First-principles data

CdI2-type HfS₂, hole transport by PBEsol on HSE06 bands with spin–orbit coupling (remark: The mobility isn't shown to be converged with the carriers' mesh of wavevectors; The power factor isn't converged with the carriers' mesh of wavevectors) => carrier drift mobility in the a direction at 300 K 9.5 cm² V⁻¹ s⁻¹, drift mobility along the c axis at 300 K 41 cm² V⁻¹ s⁻¹
half-Heusler BiCoZr, CB electrons by PBEsol on HSE06 bands with spin–orbit coupling (remark: The mobility isn't shown to be converged with the carriers' mesh of wavevectors; The power factor isn't converged with the carriers' mesh of wavevectors) => charge-carrier drift mobility μ at a temperature of 300 K 67 cm² V⁻¹ s⁻¹, weighted carrier mobility at 300 K 420 cm² V⁻¹ s⁻¹, diffusion constant at 300 K 1.7 cm²/s, momentum relaxation time at 300 K 49 fs, conductivity effective mass at 300 K 1.3 m_0, m*_DOS (all valleys, 300 K) 3.4 m_0
LiNbO3-type O₃SnZn, CB electrons by PBEsol on HSE06 bands => charge-carrier drift mobility μ at a temperature of 300 K 240 cm² V⁻¹ s⁻¹, weighted carrier mobility at 300 K 28 cm² V⁻¹ s⁻¹, diffusion constant at 300 K 6.2 cm²/s, momentum relaxation time at 300 K 34 fs, percentage of resistivity due to acoustic-phonon scattering, rounded to the nearest 5 percent 5, conductivity effective mass at 300 K 0.25 m_0
γ-GeMg₂O₄, hole transport by PBEsol on HSE06 bands with spin–orbit coupling => charge-carrier drift mobility μ at a temperature of 300 K 9.2 cm² V⁻¹ s⁻¹, weighted carrier mobility at 300 K 120 cm² V⁻¹ s⁻¹, diffusion constant at 300 K 0.24 cm²/s, momentum relaxation time at 300 K 14 fs, percentage of resistivity due to acoustic-phonon scattering, rounded to the nearest 5 percent 20, conductivity effective mass at 300 K 2.6 m_0
quartz-type GeO₂, CB electrons by PBEsol on HSE06 bands => charge-carrier drift mobility μ at a temperature of 300 K 97 cm² V⁻¹ s⁻¹, weighted carrier mobility at 300 K 26 cm² V⁻¹ s⁻¹, diffusion constant at 300 K 2.5 cm²/s, momentum relaxation time at 300 K 23 fs, percentage of resistivity due to acoustic-phonon scattering, rounded to the nearest 5 percent 5, conductivity effective mass at 300 K 0.42 m_0
AlGaN₂ [Pmc2₁], CB electrons by PBEsol on HSE06 bands => carrier drift mobility in the a direction at 300 K 1000 cm² V⁻¹ s⁻¹, drift mobility along the b axis at 300 K 990 cm² V⁻¹ s⁻¹, drift mobility along the c axis at 300 K 780 cm² V⁻¹ s⁻¹
1T-Se₂Sn [P-3m1], hole transport by PBEsol on HSE06 bands with spin–orbit coupling (remark: Along at least one direction, the mobility isn't converged) => charge-carrier drift mobility μ at a temperature of 300 K 23 cm² V⁻¹ s⁻¹, weighted carrier mobility at 300 K 110 cm² V⁻¹ s⁻¹, diffusion constant at 300 K 0.59 cm²/s, momentum relaxation time at 300 K 11 fs, conductivity effective mass at 300 K 0.85 m_0, m*_DOS (all valleys, 300 K) 2.9 m_0
3R-CuInO₂, CB electrons by PBEsol on HSE06 bands => carrier drift mobility in the a direction at 300 K 190 cm² V⁻¹ s⁻¹, drift mobility along the c axis at 300 K 180 cm² V⁻¹ s⁻¹
2H-MoS2 [P63/mmc], holes by PBEsol on HSE06 bands => charge-carrier drift mobility μ at a temperature of 300 K 420 cm² V⁻¹ s⁻¹, weighted carrier mobility at 300 K 250 cm² V⁻¹ s⁻¹, diffusion constant at 300 K 11 cm²/s, momentum relaxation time at 300 K 170 fs, percentage of resistivity due to acoustic-phonon scattering, rounded to the nearest 5 percent 60, conductivity effective mass at 300 K 0.72 m_0
wurtzite MgSe, hole transport by PBEsol on HSE06 bands with spin–orbit coupling (remark: The power factor isn't converged with the carriers' mesh of wavevectors) => charge-carrier drift mobility μ at a temperature of 300 K 18 cm² V⁻¹ s⁻¹, weighted carrier mobility at 300 K 29 cm² V⁻¹ s⁻¹, diffusion constant at 300 K 0.47 cm²/s, momentum relaxation time at 300 K 14 fs, percentage of resistivity due to acoustic-phonon scattering, rounded to the nearest 5 percent 15, conductivity effective mass at 300 K 1.3 m_0
wurtzite CdTe [P6₃mc], hole transport by PBEsol on HSE06 bands with spin–orbit coupling => carrier drift mobility in the a direction at 300 K 110 cm² V⁻¹ s⁻¹, drift mobility along the c axis at 300 K 66 cm² V⁻¹ s⁻¹
pyrite-type MgO₂, CB electrons by PBEsol on HSE06 bands (remark: At their thermal speed the carriers would travel less than 0.5 nm between collisions, so transport in bands, which the calculation assumes, doesn't hold) => charge-carrier drift mobility μ at a temperature of 300 K 3.6 cm² V⁻¹ s⁻¹, weighted carrier mobility at 300 K 190 cm² V⁻¹ s⁻¹, diffusion constant at 300 K 0.093 cm²/s, momentum relaxation time at 300 K 4.9 fs, percentage of resistivity due to acoustic-phonon scattering, rounded to the nearest 5 percent 5, conductivity effective mass at 300 K 2.4 m_0
wurtzite AlN [P6₃mc], hole transport by PBEsol on HSE06 bands with spin–orbit coupling => carrier drift mobility in the a direction at 300 K 28 cm² V⁻¹ s⁻¹, drift mobility along the c axis at 300 K 130 cm² V⁻¹ s⁻¹
sinoite (N₂OSi₂), hole transport by PBEsol on HSE06 bands => carrier drift mobility in the a direction at 300 K 11 cm² V⁻¹ s⁻¹, drift mobility along the b axis at 300 K 15 cm² V⁻¹ s⁻¹, drift mobility along the c axis at 300 K 5.9 cm² V⁻¹ s⁻¹
CdP₂Si [I-42d], hole transport by PBEsol on HSE06 bands with spin–orbit coupling (remark: The power factor isn't converged with the carriers' mesh of wavevectors) => charge-carrier drift mobility μ at a temperature of 300 K 340 cm² V⁻¹ s⁻¹, weighted carrier mobility at 300 K 93 cm² V⁻¹ s⁻¹, diffusion constant at 300 K 8.8 cm²/s, momentum relaxation time at 300 K 88 fs, percentage of resistivity due to acoustic-phonon scattering, rounded to the nearest 5 percent 10, conductivity effective mass at 300 K 0.46 m_0
chalcopyrite MgSiAs2 [I-42d], holes by PBEsol on HSE06 bands with spin–orbit coupling => charge-carrier drift mobility μ at a temperature of 300 K 450 cm² V⁻¹ s⁻¹, weighted carrier mobility at 300 K 100 cm² V⁻¹ s⁻¹, diffusion constant at 300 K 12 cm²/s, momentum relaxation time at 300 K 100 fs, percentage of resistivity due to acoustic-phonon scattering, rounded to the nearest 5 percent 5, conductivity effective mass at 300 K 0.39 m_0
orthorhombic GeS, hole transport by PBEsol on HSE06 bands => carrier drift mobility in the a direction at 300 K 26 cm² V⁻¹ s⁻¹, drift mobility along the b axis at 300 K 11 cm² V⁻¹ s⁻¹, drift mobility along the c axis at 300 K 9.5 cm² V⁻¹ s⁻¹
chalcopyrite AgAlTe₂, hole transport by PBEsol on HSE06 bands with spin–orbit coupling => carrier drift mobility in the a direction at 300 K 190 cm² V⁻¹ s⁻¹, drift mobility along the c axis at 300 K 330 cm² V⁻¹ s⁻¹
cubic AsB, hole transport by PBEsol on HSE06 bands with spin–orbit coupling => charge-carrier drift mobility μ at a temperature of 300 K 2400 cm² V⁻¹ s⁻¹, weighted carrier mobility at 300 K 990 cm² V⁻¹ s⁻¹, diffusion constant at 300 K 62 cm²/s, momentum relaxation time at 300 K 480 fs, percentage of resistivity due to acoustic-phonon scattering, rounded to the nearest 5 percent 50, conductivity effective mass at 300 K 0.35 m_0
AgCd₂GaSe₄ [I-42m], CB electrons by PBEsol on HSE06 bands => carrier drift mobility in the a direction at 300 K 1100 cm² V⁻¹ s⁻¹, drift mobility along the c axis at 300 K 1200 cm² V⁻¹ s⁻¹
wurtzite BP, hole transport by PBEsol on HSE06 bands with spin–orbit coupling => charge-carrier drift mobility μ at a temperature of 300 K 2000 cm² V⁻¹ s⁻¹, weighted carrier mobility at 300 K 710 cm² V⁻¹ s⁻¹, diffusion constant at 300 K 52 cm²/s, momentum relaxation time at 300 K 520 fs, percentage of resistivity due to acoustic-phonon scattering, rounded to the nearest 5 percent 45, conductivity effective mass at 300 K 0.45 m_0
1T-S₂Sn, hole transport by PBEsol on HSE06 bands with spin–orbit coupling => charge-carrier drift mobility μ at a temperature of 300 K 6.9 cm² V⁻¹ s⁻¹, weighted carrier mobility at 300 K 120 cm² V⁻¹ s⁻¹, diffusion constant at 300 K 0.18 cm²/s, momentum relaxation time at 300 K 5.9 fs, percentage of resistivity due to acoustic-phonon scattering, rounded to the nearest 5 percent 35, conductivity effective mass at 300 K 1.5 m_0
1T-ZrSe2 [P-3m1], electrons by PBEsol on HSE06 bands (remark: The power factor isn't converged with the carriers' mesh of wavevectors) => charge-carrier drift mobility μ at a temperature of 300 K 49 cm² V⁻¹ s⁻¹, weighted carrier mobility at 300 K 100 cm² V⁻¹ s⁻¹, diffusion constant at 300 K 1.3 cm²/s, momentum relaxation time at 300 K 15 fs, percentage of resistivity due to acoustic-phonon scattering, rounded to the nearest 5 percent 5, conductivity effective mass at 300 K 0.55 m_0
α-Ga2O3 [R-3c], electrons by PBEsol on HSE06 bands => carrier drift mobility in the a direction at 300 K 440 cm² V⁻¹ s⁻¹, drift mobility along the c axis at 300 K 380 cm² V⁻¹ s⁻¹